First-principles data

| Compound | Space group | Functional | Result |
|---|---|---|---|
| CoAs2O4 | P42/m, tetragonal | r2SCAN+U | K/μ 2.45; P-wave velocity VP 4.71 km s⁻¹; sound velocity vT (shear mode) 2.42 km s⁻¹; Debye velocity 2.71 km s⁻¹; characteristic Debye temperature Θ 333 K; minimum lattice thermal conductivity κ_min 0.91 W/(m K) |
| ZnFe2F6 | P21/c, monoclinic | r2SCAN+U | mean Zn Bader volume 8.6 Å³; mean Fe Bader volume 9.9 Å³; mean F Bader volume 14.3 Å³ |
| Ti4O3N | Pm-3m, cubic | r²SCAN | CIELAB lightness L* 93; a* coordinate in CIELAB color space -2; b* value 3; CIELAB chroma C* 4 |
| Ti3Se4 | C2/m, monoclinic | r²SCAN | volume dependence of the magnetic moment, ∂ln m/∂ln V 1.87; B 68.3 GPa |